First-principles data

CSi in F-43m, coherent (111) twin boundary, rotation twin, stretched equally by 2% along both in-plane directions by HSE06 on r²SCAN geometries => potential energy offset for electrons across the fault, cation-face side minus anion-face side 0.148 eV
AsIn in F-43m, extrinsic stacking fault (ESF) on (111) by HSE06 on r²SCAN geometries (remark: the cell has little or no gap) => potential energy offset for electrons across the fault, cation-face side minus anion-face side 0.027 eV
SeZn in F-43m, ISF lying in the (111) plane, ε_⊥ = −3% (tension positive), energies as enthalpies at the resulting constant normal stress by HSE06 on r²SCAN geometries => potential energy offset for electrons across the fault, cation-face side minus anion-face side 0.022 eV
AlAs in F-43m, ISF lying in the (111) plane by LDA on r²SCAN geometries => potential energy offset for electrons across the fault, cation-face side minus anion-face side 0.046 eV
OZn in P63mc, (0001) I2 intrinsic stacking fault, 3% tensile strain normal to the plane, including the work done against the constant normal stress by HSE06 on r²SCAN geometries => potential energy offset for electrons across the fault, cation-face side minus anion-face side -0.136 eV
InP in F-43m, coherent (111) twin boundary, rotation-type twin by PBEsol on r²SCAN geometries => potential energy offset for electrons across the fault, cation-face side minus anion-face side 0.012 eV
AlN in P63mc, (0001) I2 intrinsic stacking fault, 2% in-plane biaxial compression by PBEsol on r²SCAN geometries => potential energy offset for electrons across the fault, cation-face side minus anion-face side -0.438 eV
BeTe in F-43m, coherent (111) twin boundary, rotation-type twin by PBEsol on r²SCAN geometries => potential energy offset for electrons across the fault, cation-face side minus anion-face side -0.023 eV